Calculated properties

amorphous InZnO_x (In/Zn = 1/3), O atom (bonded to 1 In and 3 Zn; 3.24 Å from the defect) at an O vacancy holding two H (charge 0; as two H on metals; the missing O was bonded to 4 Zn; nearest metals Zn at 1.7 Å, Zn at 2.0 Å, Zn at 2.5 Å, Zn at 3.1 Å and Zn at 3.4 Å)
functional: LAK on r²SCAN geometries
remark: such values missed their lab check; a learned potential made the glass; includes a lasting rearrangement of the glass
¹⁷O NMR quadrupolar coupling parameter C_Q: -1.85 MHz